DFT results

| Crystal | Symmetry | Theory | Result |
|---|---|---|---|
| SrPbTeO₆ | P3̄1c | DFT-r2SCAN | hole mass (in the ab plane) 7.7 m_e; hole mass (along c) 5.2 m_e |
| C4H14CdCl2N2O5S | P21 | r2SCAN+rVV10 | hole mass (along b) 1.6 m_e |
| Mg₂UTeO₈ | Cmmm | DFT-r2SCAN | hole mass (along c) 1.3 m_e; hole mass (along a) 3.2 m_e; hole mass (along b) 3.7 m_e |
| RbTmTe₄ | P4/nbm | r2SCAN+rVV10 | hole mass (in the ab plane) 0.25 m_e; hole mass (along c) 44 m_e |
| K₂SrTa₂O₇ | I4/mmm | DFT-r2SCAN | hole mass (in the ab plane) 2.7 m_e; hole mass (along c) 34 m_e |
| Li₄MnNb₂WO₁₂ | P1 | r2SCAN+U | hole mass (at 15° from [1−10]) 2.9 m_e; hole mass (at 18° from [110]) 5.2 m_e; hole mass (normal to the ab plane) 38 m_e |
| LiCd2InS4 | I-42m | DFT-r2SCAN | hole mass (in the ab plane) 1.0 m_e; hole mass (along c) 1.0 m_e |
| GdSc3(BO3)4 | R32 | DFT-r2SCAN | hole mass (in the ab plane) 3.2 m_e; hole mass (along c) 3.3 m_e |